AgCuAl2 (Pmm2, no. 25), point defect In_Ag, 25% In by r²SCAN -> DOS within ~0.4 eV of EF 0.308 states/eV per atom
hexagonal ReB2 (P63/mmc), W substituting for Re, 1 in 8 by GGA-PBEsol -> DOS within ~0.4 eV of EF 0.222 states/eV per atom
B2 thorium monophosphide by GGA-PBEsol -> DOS within ~0.4 eV of EF 0.669 states/eV per atom, polycrystalline shear modulus in the Voigt-Reuss-Hill approximation 51.99 GPa, E_VRH 135.6 GPa, elastic stiffness coefficient c11 217.8 GPa, elastic stiffness coefficient c12 63.84 GPa, elastic stiffness coefficient c44 39.79 GPa
Ti3MoAl8 (Imm2, no. 44) by r²SCAN -> DOS within ~0.4 eV of EF 0.513 states/eV per atom
SrIrP (P213, no. 198) by vdW-DF -> DOS within ~0.4 eV of EF 0.245 states/eV per atom
NbWS3Se (P3m1) by PBE+rVV10L (remark: doubtful) -> DOS within ~0.4 eV of EF 0.391 states/eV per atom
Zr2CN (P-6m2), S substituting for N, 1 in 8 by GGA-PBE -> DOS within ~0.4 eV of EF 0.260 states/eV per atom
ordered TiGe0.5Si1.5 (C2, no. 5), point defect Cu_Ge, 1 in 6 by r²SCAN -> DOS within ~0.4 eV of EF 0.406 states/eV per atom